DFT results

Compound & System & Functional & Remark & Result \\
\hline
otherwise uncovered silicon (001) surface with 2×1 periodicity & reaction CH2* → CH* + H* (decomposition of an adsorbed fragment; the group's H moves to a surface Si atom that is two bonds from its site) bridging the two atoms of one dimer (Si and Si), cell cross-section 2.36 nm² parallel to the surface & HSE06-D3(BJ)//r2SCAN+rVV10 & r2SCAN+rVV10 missed its lab check on barriers & activation barrier 2.52 eV; reverse barrier 1.82 eV \\
hydroxylated (101) face of α-cristobalite (SiO$_{2}$) bearing 4.9 Q³ silanols per nm² & etch step (*O)3SiBr + HCl(g) → (*O)2SiBrCl + *OH (HCl breaking the Si-O back bond), computational cell spanning 1.63 nm² in the surface plane & r2SCAN+rVV10 & this method missed its lab check on barriers & activation barrier (from the adsorbed state) 1.71 eV; transition-state energy (relative to the separated reactants) 1.37 eV; reverse barrier 0.45 eV \\